Simulation summary

1. a-In–Ga–Zn–O with cation ratio In:Ga:Zn = 1:4:1, O atom (bonded to 1 In, 1 Ga and 1 Zn; 3.52 Å from the defect) at an O vacancy holding one H (charge -1; as H on metal; the missing O was bonded to 3 Ga; nearest metals Ga at 1.8 Å, Ga at 2.2 Å, Ga at 2.4 Å, Ga at 2.8 Å and Zn at 3.2 Å): r2SCAN (remark: not checked against measurements; a learned potential made the glass; it may ionize in a larger cell; metals trap two of the electrons, and in HSE06 such forms are almost never as stable as charge +1; without the cell's charged background, about 0.2 eV higher per unit of positive charge; with the core hole its sign may differ) initial-state O 1s binding-energy shift (relative to its element's mean in the defect-free film) -0.75 eV, initial-state O 1s binding-energy shift (relative to the same atom without the defect) -0.44 eV
2. amorphous In-Zn-O with In:Zn = 1:3, O atom (bonded to 3 In and 1 Zn; 3.63 Å from the defect) at an O vacancy (charge +2; the missing O was bonded to 1 In and 4 Zn; nearest metals Zn at 2.0 Å, Zn at 2.0 Å, In at 2.3 Å, Zn at 2.8 Å and Zn at 2.9 Å): r2SCAN (remark: not checked against measurements; a learned potential made the glass; without the cell's charged background, about 0.2 eV higher per unit of positive charge; with the core hole its sign may differ) initial-state O 1s binding-energy shift (relative to its element's mean in the defect-free film) 0.01 eV, initial-state O 1s binding-energy shift (relative to the same atom without the defect) -0.17 eV